DFT results

Task: estimate the r2SCAN result for low-density amorphous InGaZnO₄ (5.24 g/cm³) with one O atom replaced by N (O site with Ga–O = 1.83 Å, Zn–O = 1.98 Å and In–O = 2.05 Å before defect formation) (remark: a learned potential made the glass; not checked against measurements, and a related check on crystals missed; one site in one model).
Answer: reaction energy ΔE for V_O (charge 0) + ½N₂ → filled site (charge -1) with EF at the conduction band minimum (negative if favourable) 0.81 eV and reaction energy ΔE for V_O (charge +2) + ½N₂ → filled site (charge -1) with EF at the conduction band minimum (negative if favourable) 0.23 eV